hexagonal RbAu4In6 intermetallic [P-6m2], r2SCAN lattice parameters and atomic positions / PBEsol + Boltzmann transport with a constant mean free path (remark: not checked against measurements) / transverse orbital magnetoresistance Δρ/ρ (averaged over three axes, with field times mean free path at 100 T nm): 4.0 % / transverse orbital magnetoresistance Δρ/ρ (averaged over three axes, with field times mean free path at 1000 T nm): 83 % / longitudinal orbital magnetoresistance Δρ/ρ (averaged over three axes, with field times mean free path at 100 T nm): 1.5 % / longitudinal orbital magnetoresistance Δρ/ρ (averaged over three axes, with field times mean free path at 1000 T nm): 23 %